Pb₂ZrTiO₆ (PZT 50/50) in R3m, no. 160, W atom occupying a Pb lattice site, site 3a, first coordination shell 9 × O, average site–O distance 2.77 Å by HSE06 → zero phonon line (hole capture at charge +3) 2.52 eV, relaxation energy (hole capture at charge +3) 1.30 eV, emission peak if radiative (hole capture at charge +3) 1.22 eV, emission width at 300 K (hole capture at charge +3) 0.72 eV
GeAsSe in Pnna, no. 52, Si in an interstitial position by r²SCAN+rVV10 with HSE06 band edges (remark: a lower state may be missing; the guest may have taken a host atom's site) → zero phonon line (electron capture at charge +1) 1.25 eV, relaxation energy (electron capture at charge +1) 0.18 eV, emission width at 300 K (electron capture at charge +1) 0.23 eV
AlAs (aluminum arsenide), Ti in an interstitial position by r²SCAN with HSE06 band edges (remark: a lower state may be missing) → zero phonon line (electron capture at charge +2) 1.44 eV, relaxation energy (electron capture at charge +2) 0.14 eV, mean phonon energy (electron capture at charge +2) 41 meV, lower bound on the Huang Rhys factor (electron capture at charge +2) 3.5, classical barrier to nonradiative capture (electron capture at charge +2) 2.91 eV, emission width at 300 K (electron capture at charge +2) 0.22 eV
monoclinic zirconia, vanadium atom occupying a Zr lattice site by DD-RSH-CAM (remark: this method missed its lab check on levels) → zero phonon line (electron capture at charge 0) 3.67 eV, relaxation energy (electron capture at charge 0) 1.67 eV, mean phonon energy (electron capture at charge 0) 77 meV, lower bound on the Huang Rhys factor (electron capture at charge 0) 21.7, classical barrier to nonradiative capture (electron capture at charge 0) 0.59 eV, emission peak if radiative (electron capture at charge 0) 1.99 eV
zinc blende silicon carbide, Ag atom occupying a C lattice site by HSE06 → zero phonon line (hole capture at charge +2) 1.14 eV, relaxation energy (hole capture at charge +2) 0.35 eV, mean phonon energy (hole capture at charge +2) 67 meV, classical barrier to nonradiative capture (hole capture at charge +2) 0.44 eV, emission peak if radiative (hole capture at charge +2) 0.79 eV, emission width at 300 K (hole capture at charge +2) 0.39 eV
Ge (germanium), substitutional Sr impurity by DD-RSH-CAM (remark: an unsure finite-size correction; not converged with the cell's size; a charge may not be stable; this method missed its lab check on levels) → zero phonon line (electron capture at charge -1) 0.38 eV
ZnInGaO₄ (indium gallium zinc oxide) in R3m, no. 160, Nb atom occupying a Zn lattice site by DD-RSH-CAM → zero phonon line (hole capture at charge +2) 4.01 eV, relaxation energy (hole capture at charge +2) 1.32 eV, mean phonon energy (hole capture at charge +2) 77 meV, lower bound on the Huang Rhys factor (hole capture at charge +2) 17.2, classical barrier to nonradiative capture (hole capture at charge +2) 1.38 eV, emission peak if radiative (hole capture at charge +2) 2.69 eV
zinc-blende GeSi in F-43m, Mg on Ge's site by DD-RSH-CAM (remark: a charge may not be stable) → zero phonon line (electron capture at charge 0) 0.53 eV, relaxation energy (electron capture at charge 0) 0.11 eV, mean phonon energy (electron capture at charge 0) 42 meV, lower bound on the Huang Rhys factor (electron capture at charge 0) 2.6, classical barrier to nonradiative capture (electron capture at charge 0) 0.42 eV, emission peak if radiative (electron capture at charge 0) 0.43 eV
3R-molybdenum disulfide, Ru atom occupying a Mo lattice site by r²SCAN+rVV10 with HSE06 band edges → zero phonon line (electron capture at charge +1) 0.90 eV, relaxation energy (electron capture at charge +1) 0.17 eV, mean phonon energy (electron capture at charge +1) 22 meV, lower bound on the Huang Rhys factor (electron capture at charge +1) 7.5, classical barrier to nonradiative capture (electron capture at charge +1) 0.82 eV, emission width at 300 K (electron capture at charge +1) 0.22 eV
hexagonal boron nitride, Ni in an interstitial position by DD-RSH-CAM (remark: a lower state may be missing; this method missed its lab check on levels) → zero phonon line (electron capture at charge +2) 4.46 eV, relaxation energy (electron capture at charge +2) 0.60 eV, mean phonon energy (electron capture at charge +2) 117 meV, lower bound on the Huang Rhys factor (electron capture at charge +2) 5.1, classical barrier to nonradiative capture (electron capture at charge +2) 6.26 eV, emission peak if radiative (electron capture at charge +2) 3.86 eV
Al7BN8 in Cm, H on N's site, an ordered alloy, on the 2a site with 1 B + 3 Al neighbours at a mean 1.83 Å by r²SCAN with HSE06 band edges → zero phonon line (electron capture at charge +1) 2.60 eV, relaxation energy (electron capture at charge +1) 1.08 eV, mean phonon energy (electron capture at charge +1) 129 meV, lower bound on the Huang Rhys factor (electron capture at charge +1) 8.3, classical barrier to nonradiative capture (electron capture at charge +1) 0.54 eV, emission width at 300 K (electron capture at charge +1) 0.89 eV
quartz-type germanium dioxide, Ru in an interstitial position by HSE06 (remark: a lower state may be missing; a charge may not be stable; this method missed its lab check on levels) → zero phonon line (hole capture at charge +1) 3.63 eV, relaxation energy (hole capture at charge +1) 3.23 eV
GaAl₇N₈ in Cm, no. 8, Ti atom occupying an Al lattice site, ordered alloy, Wyckoff position 4b, coordinated by 4 N at an average distance of 1.89 Å by r²SCAN with HSE06 band edges (remark: this method missed its lab check on levels) → zero phonon line (hole capture at charge 0) 3.84 eV, relaxation energy (hole capture at charge 0) 0.78 eV, mean phonon energy (hole capture at charge 0) 84 meV, lower bound on the Huang Rhys factor (hole capture at charge 0) 9.2, classical barrier to nonradiative capture (hole capture at charge 0) 2.99 eV, emission width at 300 K (hole capture at charge 0) 0.63 eV
ScAl₇N₈ in Cm, no. 8, Sb atom occupying a Sc lattice site, alloy with an ordered atomic arrangement by r²SCAN with HSE06 band edges (remark: a charge may not be stable) → zero phonon line (hole capture at charge +1) 3.42 eV, relaxation energy (hole capture at charge +1) 1.03 eV, mean phonon energy (hole capture at charge +1) 74 meV, lower bound on the Huang Rhys factor (hole capture at charge +1) 13.9, classical barrier to nonradiative capture (hole capture at charge +1) 1.40 eV, emission width at 300 K (hole capture at charge +1) 0.69 eV
cubic BAs in F-43m, N on As's site by r²SCAN with HSE06 band edges → zero phonon line (hole capture at charge -1) 1.64 eV
2H-tungsten diselenide, Ce atom occupying a W lattice site by r²SCAN+rVV10 with HSE06 band edges (remark: not checked against measurements) → zero phonon line (hole capture at charge -2) 0.77 eV, relaxation energy (hole capture at charge -2) 0.04 eV, emission width at 300 K (hole capture at charge -2) 0.11 eV
HfZrO₄ (HZO) in Cmmm, no. 65, Al in an interstitial position by DD-RSH-CAM (remark: a lower state may be missing; this method missed its lab check on levels) → zero phonon line (hole capture at charge +2) 5.59 eV, relaxation energy (hole capture at charge +2) 1.03 eV, mean phonon energy (hole capture at charge +2) 75 meV, lower bound on the Huang Rhys factor (hole capture at charge +2) 13.6, classical barrier to nonradiative capture (hole capture at charge +2) 5.06 eV, emission peak if radiative (hole capture at charge +2) 4.56 eV
GeSi₃ in P4̄m2, no. 115, Nb atom occupying a Si lattice site, ordered alloy, Wyckoff 2g, site coordination 2 Si + 2 Ge, d_avg = 2.38 Å by DD-RSH-CAM (remark: a charge may not be stable; this method missed its lab check on levels) → zero phonon line (electron capture at charge +1) 0.48 eV, relaxation energy (electron capture at charge +1) 0.06 eV, emission peak if radiative (electron capture at charge +1) 0.42 eV, emission width at 300 K (electron capture at charge +1) 0.13 eV
InAl₇N₈ in Cm, no. 8, Mn atom occupying an Al lattice site, ordered alloy, Wyckoff position 4b, coordinated by 4 N at an average distance of 1.90 Å by r²SCAN with HSE06 band edges (remark: this method missed its lab check on levels) → zero phonon line (hole capture at charge -1) 2.59 eV, relaxation energy (hole capture at charge -1) 0.67 eV, mean phonon energy (hole capture at charge -1) 70 meV, lower bound on the Huang Rhys factor (hole capture at charge -1) 9.5, classical barrier to nonradiative capture (hole capture at charge -1) 1.38 eV, emission width at 300 K (hole capture at charge -1) 0.54 eV
GaP (gallium phosphide), Hf atom occupying a Ga lattice site by DD-RSH-CAM (remark: this method missed its lab check on levels) → zero phonon line (hole capture at charge 0) 1.64 eV, relaxation energy (hole capture at charge 0) 0.15 eV, mean phonon energy (hole capture at charge 0) 27 meV, lower bound on the Huang Rhys factor (hole capture at charge 0) 5.4, classical barrier to nonradiative capture (hole capture at charge 0) 3.79 eV, emission peak if radiative (hole capture at charge 0) 1.49 eV
alpha-silicon nitride in P31c, no. 159, Zn in an interstitial position by HSE06 (remark: a lower state may be missing; this method missed its lab check on levels) → zero phonon line (electron capture at charge +2) 3.39 eV, relaxation energy (electron capture at charge +2) 1.05 eV, mean phonon energy (electron capture at charge +2) 65 meV, lower bound on the Huang Rhys factor (electron capture at charge +2) 16.1, classical barrier to nonradiative capture (electron capture at charge +2) 1.31 eV, emission peak if radiative (electron capture at charge +2) 2.34 eV
m-hafnium oxide, N in an interstitial position by r²SCAN with HSE06 band edges (remark: a lower state may be missing; a charge may not be stable) → zero phonon line (electron capture at charge 0) 3.18 eV, relaxation energy (electron capture at charge 0) 1.57 eV, emission width at 300 K (electron capture at charge 0) 0.80 eV
Si₂ON₂ (disilicon dinitride oxide) in Cmc2₁, no. 36, Cl in an interstitial position by HSE06 (remark: a lower state may be missing; this method missed its lab check on levels) → zero phonon line (electron capture at charge 0) 4.78 eV, relaxation energy (electron capture at charge 0) 1.47 eV, mean phonon energy (electron capture at charge 0) 72 meV, lower bound on the Huang Rhys factor (electron capture at charge 0) 20.3, classical barrier to nonradiative capture (electron capture at charge 0) 1.87 eV, emission peak if radiative (electron capture at charge 0) 3.31 eV
bixbyite dysprosium oxide, Mo in an interstitial position by DD-RSH-CAM (remark: a lower state may be missing; this method missed its lab check on levels) → zero phonon line (hole capture at charge +2) 3.91 eV, relaxation energy (hole capture at charge +2) 0.99 eV, mean phonon energy (hole capture at charge +2) 59 meV, lower bound on the Huang Rhys factor (hole capture at charge +2) 16.7, classical barrier to nonradiative capture (hole capture at charge +2) 2.16 eV, emission peak if radiative (hole capture at charge +2) 2.92 eV
alpha-germanium selenide, Ga atom occupying a Ge lattice site by DD-RSH-CAM (remark: a charge may not be stable; this method missed its lab check on levels) → zero phonon line (electron capture at charge 0) 0.84 eV, relaxation energy (electron capture at charge 0) 0.31 eV, mean phonon energy (electron capture at charge 0) 20 meV, lower bound on the Huang Rhys factor (electron capture at charge 0) 15.5, classical barrier to nonradiative capture (electron capture at charge 0) 0.23 eV, emission peak if radiative (electron capture at charge 0) 0.53 eV
wurtzite cadmium sulfide in P6₃mc, no. 186, Sb atom occupying a Cd lattice site by HSE06 (remark: a charge may not be stable) → zero phonon line (electron capture at charge +2) 1.78 eV, relaxation energy (electron capture at charge +2) 0.50 eV, mean phonon energy (electron capture at charge +2) 37 meV, lower bound on the Huang Rhys factor (electron capture at charge +2) 13.7, classical barrier to nonradiative capture (electron capture at charge +2) 0.81 eV, emission peak if radiative (electron capture at charge +2) 1.27 eV
AlN (aluminum nitride), B atom occupying a N lattice site by HSE06 → zero phonon line (hole capture at charge -1) 2.85 eV, relaxation energy (hole capture at charge -1) 0.72 eV, mean phonon energy (hole capture at charge -1) 74 meV, lower bound on the Huang Rhys factor (hole capture at charge -1) 9.7, classical barrier to nonradiative capture (hole capture at charge -1) 1.57 eV, emission peak if radiative (hole capture at charge -1) 2.13 eV
Si₂CN₄ (silicon carbodiimide nitride) in Aea2, no. 41, H atom occupying a N lattice site, substitutional site 8b, coordination number 1 with C ligands, mean bond length at the site 1.21 Å by r²SCAN with HSE06 band edges → zero phonon line (electron capture at charge +2) 4.17 eV, relaxation energy (electron capture at charge +2) 1.82 eV, mean phonon energy (electron capture at charge +2) 101 meV, classical barrier to nonradiative capture (electron capture at charge +2) 0.76 eV, emission width at 300 K (electron capture at charge +2) 1.03 eV
MgO (magnesium oxide), Zn in an interstitial position by r²SCAN with HSE06 band edges (remark: a lower state may be missing) → zero phonon line (hole capture at charge +1) 4.99 eV, relaxation energy (hole capture at charge +1) 1.79 eV, mean phonon energy (hole capture at charge +1) 56 meV, classical barrier to nonradiative capture (hole capture at charge +1) 1.43 eV, emission width at 300 K (hole capture at charge +1) 0.84 eV
1T-hafnium disulfide, W atom occupying a Hf lattice site by DD-RSH-CAM → zero phonon line (hole capture at charge -1) 1.17 eV, relaxation energy (hole capture at charge -1) 0.39 eV, mean phonon energy (hole capture at charge -1) 34 meV, lower bound on the Huang Rhys factor (hole capture at charge -1) 11.4, classical barrier to nonradiative capture (hole capture at charge -1) 0.39 eV, emission peak if radiative (hole capture at charge -1) 0.78 eV
CuAu-I GaAlAs₂, C in an interstitial position, alloy with an ordered atomic arrangement by HSE06 (remark: a lower state may be missing; a charge may not be stable; this method missed its lab check on levels) → zero phonon line (hole capture at charge -1) 1.22 eV, relaxation energy (hole capture at charge -1) 0.78 eV
ferroelectric lithium niobate in R3c, no. 161, As atom occupying an O lattice site by r²SCAN with HSE06 band edges (remark: this method missed its lab check on levels) → zero phonon line (hole capture at charge -1) 3.60 eV, relaxation energy (hole capture at charge -1) 0.97 eV, mean phonon energy (hole capture at charge -1) 53 meV, lower bound on the Huang Rhys factor (hole capture at charge -1) 18.3, classical barrier to nonradiative capture (hole capture at charge -1) 1.78 eV, emission width at 300 K (hole capture at charge -1) 0.61 eV